L12 Al₃Sc, zinc on the aluminum site (ZnAl)
functional: r2SCAN
remark: not checked against measurements
lowest principal value of the elastic dipole (positive if it expands the crystal): -1.0 eV
middle principal value of the elastic dipole (positive if it expands the crystal): -0.5 eV
highest principal value of the elastic dipole (positive if it expands the crystal): -0.5 eV

Si, tellurium–fluorine complex (Te_{Si}–Fᵢ), lowest-energy configuration for each charge state
functional: HSE06
remark: unreliable, as a carrier is only weakly bound
lowest principal value of the elastic dipole (positive if it expands the crystal) (charge 0): 9.6 eV
middle principal value of the elastic dipole (positive if it expands the crystal) (charge 0): 13.2 eV
highest principal value of the elastic dipole (positive if it expands the crystal) (charge 0): 13.2 eV

ordered Hf₀.₅Zr₀.₅O₂ (space group Pc, No. 7), fluorine–hydrogen complex (F_{O}–Hᵢ), atomically ordered alloy, global-minimum geometry for each charge state q
functional: HSE06
remark: the pair may not be bound; not checked against measurements
lowest principal value of the elastic dipole (positive if it expands the crystal) (charge +2, Fermi level at the valence band top): -1.6 eV
middle principal value of the elastic dipole (positive if it expands the crystal) (charge +2, Fermi level at the valence band top): 5.4 eV
highest principal value of the elastic dipole (positive if it expands the crystal) (charge +2, Fermi level at the valence band top): 8.1 eV

beta-Ga2O3 (space group C2/m), Cl on O's site, in its lowest form at each charge
functional: HSE06
remark: not checked against measurements
lowest principal value of the elastic dipole (positive if it expands the crystal) (charge +1, Fermi level at the valence band top): 8.4 eV
middle principal value of the elastic dipole (positive if it expands the crystal) (charge +1, Fermi level at the valence band top): 10.9 eV
highest principal value of the elastic dipole (positive if it expands the crystal) (charge +1, Fermi level at the valence band top): 14.9 eV

hcp Ru (space group P63/mmc), Ge on Ru's site
functional: RPBE
remark: the same calculation in PBEsol missed its lab check
lowest principal value of the elastic dipole (positive if it expands the crystal): 1.2 eV
middle principal value of the elastic dipole (positive if it expands the crystal): 1.2 eV
highest principal value of the elastic dipole (positive if it expands the crystal): 3.9 eV

alpha-quartz SiO2 (space group P3221), Al on Si's site, in its lowest form at each charge
functional: HSEsol
remark: the supercell may bias an open shell's anisotropy; not checked against measurements
lowest principal value of the elastic dipole (positive if it expands the crystal) (charge +1, Fermi level at the valence band top): -1.1 eV
middle principal value of the elastic dipole (positive if it expands the crystal) (charge +1, Fermi level at the valence band top): 0.9 eV
highest principal value of the elastic dipole (positive if it expands the crystal) (charge +1, Fermi level at the valence band top): 5.7 eV

MgO (space group Fm-3m), Zn on Mg's site, in its lowest form at each charge
functional: r2SCAN
remark: the supercell may bias an open shell's anisotropy; not checked against measurements
lowest principal value of the elastic dipole (positive if it expands the crystal) (charge +1, Fermi level at the valence band top): -0.1 eV
middle principal value of the elastic dipole (positive if it expands the crystal) (charge +1, Fermi level at the valence band top): 1.6 eV
highest principal value of the elastic dipole (positive if it expands the crystal) (charge +1, Fermi level at the valence band top): 1.8 eV

hexagonal GeO₂, fluorine interstitial (Fᵢ), at the energy minimum of the migration path
functional: PBEsol
remark: a rival form or path lies close; not checked against measurements
lowest principal value of the elastic dipole (positive if it expands the crystal) (charge -1, Fermi level at the valence band top): 0.4 eV
middle principal value of the elastic dipole (positive if it expands the crystal) (charge -1, Fermi level at the valence band top): 4.0 eV
highest principal value of the elastic dipole (positive if it expands the crystal) (charge -1, Fermi level at the valence band top): 4.7 eV

monoclinic HfO₂, nitrogen interstitial (Nᵢ), lowest-energy configuration for each charge state
functional: r2SCAN
remark: not checked against measurements
lowest principal value of the elastic dipole (positive if it expands the crystal) (charge +1, Fermi level at the valence band top): -1.1 eV
middle principal value of the elastic dipole (positive if it expands the crystal) (charge +1, Fermi level at the valence band top): 5.9 eV
highest principal value of the elastic dipole (positive if it expands the crystal) (charge +1, Fermi level at the valence band top): 10.7 eV

4H-SiC, hydrogen–oxygen complex (Hᵢ–Oᵢ), lowest-energy configuration for each charge state
functional: r2SCAN
remark: not checked against measurements
lowest principal value of the elastic dipole (positive if it expands the crystal) (charge -1, Fermi level at the valence band top): 8.9 eV
middle principal value of the elastic dipole (positive if it expands the crystal) (charge -1, Fermi level at the valence band top): 13.3 eV
highest principal value of the elastic dipole (positive if it expands the crystal) (charge -1, Fermi level at the valence band top): 32.1 eV

GaP, phosphorus self-interstitial (Pᵢ), lowest-energy configuration for each charge state
functional: HSE06
remark: not checked against measurements
lowest principal value of the elastic dipole (positive if it expands the crystal) (charge +1, Fermi level at the valence band top): 6.7 eV
middle principal value of the elastic dipole (positive if it expands the crystal) (charge +1, Fermi level at the valence band top): 10.2 eV
highest principal value of the elastic dipole (positive if it expands the crystal) (charge +1, Fermi level at the valence band top): 21.3 eV

ZnTe, hydrogen–hydrogen complex (Hᵢ–Hᵢ), lowest-energy configuration for each charge state
functional: DD-r2SCAN
remark: not checked against measurements
lowest principal value of the elastic dipole (positive if it expands the crystal) (charge 0): 1.8 eV
middle principal value of the elastic dipole (positive if it expands the crystal) (charge 0): 2.1 eV
highest principal value of the elastic dipole (positive if it expands the crystal) (charge 0): 2.1 eV

bixbyite In₂O₃ (space group Ia3̄, No. 206), silicon–oxygen complex (Si_{In}–Oᵢ), lowest-energy configuration for each charge state
functional: r2SCAN
remark: not checked against measurements
lowest principal value of the elastic dipole (positive if it expands the crystal) (charge +1, Fermi level at the valence band top): -7.9 eV
middle principal value of the elastic dipole (positive if it expands the crystal) (charge +1, Fermi level at the valence band top): -5.2 eV
highest principal value of the elastic dipole (positive if it expands the crystal) (charge +1, Fermi level at the valence band top): 0.8 eV

A-type La₂O₃, hydrogen–oxygen complex (Hᵢ–Oᵢ), lowest-energy configuration for each charge state
functional: HSE06
remark: not checked against measurements
lowest principal value of the elastic dipole (positive if it expands the crystal) (charge -1, Fermi level at the valence band top): 11.7 eV
middle principal value of the elastic dipole (positive if it expands the crystal) (charge -1, Fermi level at the valence band top): 15.6 eV
highest principal value of the elastic dipole (positive if it expands the crystal) (charge -1, Fermi level at the valence band top): 27.1 eV

anatase TiO2 (space group I41/amd), Mg on Ti's site next to a vacancy of O, in its lowest form at each charge
functional: r2SCAN
remark: not checked against measurements
lowest principal value of the elastic dipole (positive if it expands the crystal) (charge 0): 2.8 eV
middle principal value of the elastic dipole (positive if it expands the crystal) (charge 0): 4.9 eV
highest principal value of the elastic dipole (positive if it expands the crystal) (charge 0): 8.7 eV

zinc-blende AlAs (space group F-43m), interstitial B, in the lowest form on its migration path
functional: PBEsol
remark: a rival form or path lies close; not checked against measurements
lowest principal value of the elastic dipole (positive if it expands the crystal) (charge +1, Fermi level at the valence band top): 5.9 eV
middle principal value of the elastic dipole (positive if it expands the crystal) (charge +1, Fermi level at the valence band top): 5.9 eV
highest principal value of the elastic dipole (positive if it expands the crystal) (charge +1, Fermi level at the valence band top): 11.9 eV

α-Al₂O₃ (space group R3̄c, No. 167), zirconium on the aluminum site (ZrAl), lowest-energy configuration for each charge state
functional: r2SCAN
remark: the supercell may bias an open shell's anisotropy; not checked against measurements
lowest principal value of the elastic dipole (positive if it expands the crystal) (charge -1, Fermi level at the valence band top): 13.6 eV
middle principal value of the elastic dipole (positive if it expands the crystal) (charge -1, Fermi level at the valence band top): 28.6 eV
highest principal value of the elastic dipole (positive if it expands the crystal) (charge -1, Fermi level at the valence band top): 28.6 eV

InGaZnO₄ (space group P2/m, No. 10), iridium on the gallium site (IrGa), cation-ordered supercell, global-minimum configuration found per charge state
functional: r2SCAN
remark: not checked against measurements
lowest principal value of the elastic dipole (positive if it expands the crystal) (charge +2, Fermi level at the valence band top): 6.8 eV
middle principal value of the elastic dipole (positive if it expands the crystal) (charge +2, Fermi level at the valence band top): 9.7 eV
highest principal value of the elastic dipole (positive if it expands the crystal) (charge +2, Fermi level at the valence band top): 15.1 eV

theta-CuAl₂, ruthenium on the aluminum site (RuAl)
functional: PBEsol
remark: not checked against measurements
lowest principal value of the elastic dipole (positive if it expands the crystal): -9.2 eV
middle principal value of the elastic dipole (positive if it expands the crystal): -2.0 eV
highest principal value of the elastic dipole (positive if it expands the crystal): -1.2 eV

m-ZrO₂, silicon–hydrogen complex (Si_{Zr}–Hᵢ), lowest-energy configuration for each charge state
functional: DD-r2SCAN
remark: not checked against measurements
lowest principal value of the elastic dipole (positive if it expands the crystal) (charge -1, Fermi level at the valence band top): 5.9 eV
middle principal value of the elastic dipole (positive if it expands the crystal) (charge -1, Fermi level at the valence band top): 11.0 eV
highest principal value of the elastic dipole (positive if it expands the crystal) (charge -1, Fermi level at the valence band top): 14.7 eV

C (space group Fd3̄m, No. 227), iron interstitial (Feᵢ), at the energy minimum of the migration path
functional: r2SCAN
remark: a rival form or path lies close; this method missed its lab check
lowest principal value of the elastic dipole (positive if it expands the crystal) (charge 0): 18.8 eV
middle principal value of the elastic dipole (positive if it expands the crystal) (charge 0): 38.5 eV
highest principal value of the elastic dipole (positive if it expands the crystal) (charge 0): 74.5 eV

beta-Si₃N₄, oxygen–phosphorus complex (ON–PSi), lowest-energy configuration for each charge state
functional: DD-r2SCAN
remark: not checked against measurements
lowest principal value of the elastic dipole (positive if it expands the crystal) (charge -2, Fermi level at the valence band top): 4.9 eV
middle principal value of the elastic dipole (positive if it expands the crystal) (charge -2, Fermi level at the valence band top): 8.3 eV
highest principal value of the elastic dipole (positive if it expands the crystal) (charge -2, Fermi level at the valence band top): 13.3 eV

wurtzite ZnO (space group P63mc), vacancy of Zn next to interstitial H, in its lowest form at each charge
functional: r2SCAN
remark: not checked against measurements
lowest principal value of the elastic dipole (positive if it expands the crystal) (charge -1, Fermi level at the valence band top): -2.8 eV
middle principal value of the elastic dipole (positive if it expands the crystal) (charge -1, Fermi level at the valence band top): -1.7 eV
highest principal value of the elastic dipole (positive if it expands the crystal) (charge -1, Fermi level at the valence band top): -1.0 eV

bromellite (BeO), vacancy–hydrogen complex (V_{Be}–Hᵢ), lowest-energy configuration for each charge state
functional: r2SCAN
remark: not checked against measurements
lowest principal value of the elastic dipole (positive if it expands the crystal) (charge +1, Fermi level at the valence band top): 0.5 eV
middle principal value of the elastic dipole (positive if it expands the crystal) (charge +1, Fermi level at the valence band top): 3.5 eV
highest principal value of the elastic dipole (positive if it expands the crystal) (charge +1, Fermi level at the valence band top): 8.3 eV

zinc-blende Si₀.₅Ge₀.₅ (space group F4̄3m, No. 216), vanadium interstitial, atomically ordered alloy, global-minimum geometry for each charge state q
functional: HSE06
remark: the spin is unsure; not checked against measurements
lowest principal value of the elastic dipole (positive if it expands the crystal) (charge 0): 1.2 eV
middle principal value of the elastic dipole (positive if it expands the crystal) (charge 0): 1.2 eV
highest principal value of the elastic dipole (positive if it expands the crystal) (charge 0): 3.3 eV

rock-salt TaC (space group Fm3̄m, No. 225), hydrogen interstitial (Hᵢ), at the energy minimum of the migration path
functional: PBEsol
remark: not checked against measurements
lowest principal value of the elastic dipole (positive if it expands the crystal): 3.5 eV
middle principal value of the elastic dipole (positive if it expands the crystal): 7.7 eV
highest principal value of the elastic dipole (positive if it expands the crystal): 7.7 eV

B20 CoSi, indium on the cobalt site (InCo)
functional: PBEsol
remark: not checked against measurements
lowest principal value of the elastic dipole (positive if it expands the crystal): 19.1 eV
middle principal value of the elastic dipole (positive if it expands the crystal): 19.1 eV
highest principal value of the elastic dipole (positive if it expands the crystal): 24.2 eV

GaN, phosphorus–vacancy complex (PN–VN), at the energy minimum of the migration path
functional: DD-r2SCAN
remark: a rival form or path lies close; not checked against measurements
lowest principal value of the elastic dipole (positive if it expands the crystal) (charge +1, Fermi level at the valence band top): 13.1 eV
middle principal value of the elastic dipole (positive if it expands the crystal) (charge +1, Fermi level at the valence band top): 18.1 eV
highest principal value of the elastic dipole (positive if it expands the crystal) (charge +1, Fermi level at the valence band top): 19.1 eV

AlN, carbon–silicon complex (CN–SiAl), lowest-energy configuration for each charge state
functional: DD-r2SCAN
remark: not checked against measurements
lowest principal value of the elastic dipole (positive if it expands the crystal) (charge +1, Fermi level at the valence band top): -1.8 eV
middle principal value of the elastic dipole (positive if it expands the crystal) (charge +1, Fermi level at the valence band top): -1.4 eV
highest principal value of the elastic dipole (positive if it expands the crystal) (charge +1, Fermi level at the valence band top): 4.8 eV

rock-salt TiN (space group Fm-3m), O on N's site next to a vacancy of N, in the lowest form on its migration path
functional: r2SCAN
remark: a rival form or path lies close; not checked against measurements
lowest principal value of the elastic dipole (positive if it expands the crystal): 0.2 eV
middle principal value of the elastic dipole (positive if it expands the crystal): 0.4 eV
highest principal value of the elastic dipole (positive if it expands the crystal): 0.4 eV